[HSE06 (relaxed in HSE06)] interstitial H in amorphous In-Sn oxide (In:Sn = 5:1), 155-atom sample no. 4 (remark: a learned potential made the glass; the activation energy is too high, to judge by measurements on In-Ga-Zn oxides): long-range migration barrier from the deepest site (charge +1) = 1.51 eV
[LAK on r²SCAN geometries] amorphous indium zinc oxide with an atomic In:Zn ratio of 2:1, Zn atom (bonded to 3 O; to 4 O without the defect; 1.99 Å from the defect) at an O vacancy with one H 2.8 Å away (charge -1; as H on metal; the missing O was bonded to 3 In; the metals nearest to the vacant site are In at 1.4 Å, Zn at 2.0 Å, Zn at 2.4 Å, In at 2.5 Å and Zn at 3.2 Å) (remark: such values missed their lab check; a learned potential made the glass; the structure isn't a minimum in HSE06; it may ionize in a larger cell; metals trap two of the electrons, and in HSE06 such forms are almost never as stable as charge +1): quadrupole coupling C_Q of ⁶⁷Zn = 19.4 MHz
[optB86b-vdW] HfSe2(1L)/In2S3(1L) stack (polar In2S3, α-In2Se3 prototype), 1×1 HfSe2 overlayer on the sixfold side of a 1×1 polar layer strained to match it, polarization directed away from the overlayer (remark: not checked against measurements; rough, as the gap is nearly or fully closed): electrostatic potential step (vacuum above minus below) = -1.367 V
[HISS] V_O with added H near the a-HfO2/a-In2O3 interface, 0.6 Å deep in a-In2O3, measured from interface 1 (remark: one site in one model; includes a wider rearrangement of the stack; a lower structure may be missing; the passivant doesn't stay bonded at the defect; its depth differs with its charge; not checked against measurements): binding energy (positive if bound) relative to a free H atom (charge +2 before and after) = 1.70 eV, binding energy (positive if bound) relative to a free H atom (Fermi level at the VBM of amorphous In2O3) = 6.01 eV, binding energy (positive if bound) relative to a free H atom (Fermi level at mid-gap of amorphous In2O3) = 4.53 eV, binding energy (positive if bound) relative to a free H atom (Fermi level at the CBM of amorphous In2O3) = 3.05 eV
[RPBE//rev-vdW-DF2] CH3C(CH2)(CH3)NH2* + O* → CH3C(CH)(CH3)NH2* + OH* step on the (110) surface of W (remark: not checked against measurements): reaction energy (each species adsorbed separately) = 0.68 eV
[transition-state theory on rev-vdW-DF2//r²SCAN+rVV10] TiN(111), with a full layer of NH in the places of the next N, reaction N-H* + Si2Cl6 → N-Si(SiCl3)Cl2* + HCl (first ligand exchange; SiCl3 = trichlorosilyl), 0.93 nm² cell (remark: r2SCAN+rVV10 missed its lab check on barriers; a lower path may exist): log10 of the rate constant of crossing the barrier in s⁻¹ (from the adsorbed state, 300 °C) = 0.7, log10 of the rate constant of crossing the barrier in s⁻¹ (from the adsorbed state, 400 °C) = 2.3
[PBEsol on rescaled r²SCAN geometries] ScN in Fm-3m, cleavage on the (110) plane, with a stepped cut in a cell of 4.50 × 6.36 Å (remark: not checked against measurements): relaxed work of separation (both faces together, for the lowest structure found in r2SCAN) = 4.18 J/m²
[LC-ωPBE-D3(BJ)/SMD//B3LYP-D4] Si–Si bond cleavage in the silicon cluster model Si(OH)3-Si(OH)3 by HF2⁻ in aqueous solution, 3 additional explicit water molecules, 1 M etchant, associative mechanism (remark: this method missed its lab check): Gibbs energy of the reactant complex relative to the separated reactants (25 °C) = 13.3 kJ/mol, Gibbs energy of the first transition state relative to the separated reactants (Si-F forms, 25 °C) = 36.3 kJ/mol, Gibbs energy of the first intermediate relative to the separated reactants (adduct, 25 °C) = 21.0 kJ/mol, Gibbs energy of the second transition state relative to the separated reactants (Si-Si breaks, 25 °C) = 93.8 kJ/mol, Gibbs energy of the second intermediate relative to the separated reactants (with the bond broken and a new group on the center, 25 °C) = 58.9 kJ/mol, Gibbs energy of the third transition state relative to the separated reactants (H transfer, 25 °C) = 60.2 kJ/mol
[HSE] wurtzite AlN in P63mc, W-for-Al substitution (W_Al), charge +2, spin 1/2, about Cs symmetry, nucleus: N with 1 W at 1.94 Å and 3 Al at 1.94 to 1.95 Å, 1.94 Å from the atom with the most spin: isotropic ¹⁴N hyperfine coupling a = -1.49 MHz, axial ¹⁴N hyperfine coupling b (A∥ = a + 2b) = 3.56 MHz, quadrupole coupling eQVzz/h of ¹⁴N = -0.84 MHz, field-gradient asymmetry η = 0.14, net spin on the atom (in its Voronoi cell) = 0.066 electrons, net p spin on the atom (in its PAW sphere) = 0.024 electrons
[HSE] interstitial C near the interface of SiO2 on the polar faces of 4H-SiC (model 3), 4.8 Å into the amorphous SiO2 from interface 1, the Si face, (0001), of 4H-SiC against SiO2, bonded to 1 O + 1 Si at charge +2, bonded to 1 O + 2 Si at charge -2 (remark: one site in one model; includes a wider rearrangement of the stack; the defect moves or rebonds away from this site; its depth differs with its charge; this method missed its lab check): transition level above valence band of 4H-SiC (+2/0) = 0.38 eV, transition level below conduction band of 4H-SiC (+2/0) = 2.75 eV, transition level above valence band of amorphous SiO2 (+2/0) = 3.04 eV, transition level below conduction band of amorphous SiO2 (+2/0) = 4.43 eV
[r²SCAN] amorphous In-Ga-Zn-O (In:Ga:Zn = 3:1:1), O atom (neighbours Ga at 1.96 Å (which has 3 O), In at 2.15 Å (4 O), In at 2.23 Å (5 O), In at 2.35 Å (6 O); 2.56 Å from the defect) at an O vacancy with one H 2.4 Å away (charge 0; as H on metal; the missing O was bonded to 3 In and 1 Ga; the metals nearest to the vacant site are Ga at 1.6 Å, In at 2.3 Å, In at 2.5 Å, In at 3.6 Å and Ga at 3.8 Å) (remark: a learned potential made the glass; it may ionize in a larger cell; this form is never the stable one in HSE06): net s spin on the atom (in its PAW sphere) = 0.013 electrons, net p spin on the atom (in its PAW sphere) = 0.057 electrons
[dielectric-dependent r²SCAN hybrid on r²SCAN geometries] SiC in P63mc, Mg on Si's site at the Si core of the basal 90° Shockley partial, 4H polytype, Burgers vector 1/3⟨1-100⟩, line along ⟨11-20⟩, glide plane (0001), core structure: glide set, with the double-period reconstruction, one defect per 12.3 Å of line (remark: the same calculation in r2SCAN missed its lab check in Si): binding energy to the dislocation (positive if they attract, Fermi level at mid-gap, charge 0 at the core and -2 in the bulk) = 1.64 eV
[HISS] monoclinic HfO2, Ta-for-Hf substitution complexed with a Sn-for-Hf substitution (Ta_Hf–Sn_Hf), spin-polarized, total moment 1 μB at charge state -2 and 2 μB at charge state -3 (remark: the pair isn't bound at some charges; such barriers missed their lab check, and real ones can be far lower): classical capture barrier from the configuration-coordinate curves (electron capture at charge -2) = 0.09 eV, Marcus capture barrier (electron capture at charge -2) = 0.09 eV
[r²SCAN+rVV10//rev-vdW-DF2] reaction Sc(MeCp)3* → Sc(MeCp)2* + (MeCp)* on Al/Sc-terminated Al3Sc(111) precovered with 2.0 (MeCp) per nm², surface cell area 2.03 nm² (remark: the same calculation in rev-vdW-DF2 missed its lab check on clean surfaces' barriers; the surface itself rearranges; the barrier may be too high, as the path starts above the reactants' lowest state; the layer rearranges into a higher form than its reference, and a lower one may exist; no saddle, and the path may rise further): energy of the proposed path's top above the adsorbed reactant = 0.47 eV
[HSE] β-Si3N4, C-for-N substitution complexed with an Al-for-Si substitution (C_N–Al_Si), most stable geometry for each charge state (remark: the pair may not be bound; the supercell may bias an open shell's anisotropy; not checked against measurements): lowest principal value of the elastic dipole (positive if it expands the crystal) (charge -1, Fermi level at the valence band top) = 10.9 eV, middle principal value of the elastic dipole (positive if it expands the crystal) (charge -1, Fermi level at the valence band top) = 12.7 eV, highest principal value of the elastic dipole (positive if it expands the crystal) (charge -1, Fermi level at the valence band top) = 17.4 eV
[r²SCAN+rVV10] a shorted capacitor of polar (Pca21) Hf0.5Zr0.5O2 (001) between Mo(110) electrodes, 8 cation planes thick, ordered alloy, bcc Mo strained to fit the film, abrupt single-domain model, polarization counted from cubic fluorite, polarized from bottom to top, with one added H atom between cation planes 6 and 7 from the bottom, one per 79 Å², neutral cell (remark: not checked against measurements; includes a change in the film far from the defect): formation energy of the added H (relative to H2 at 0 K, uncorrected) = 1.17 eV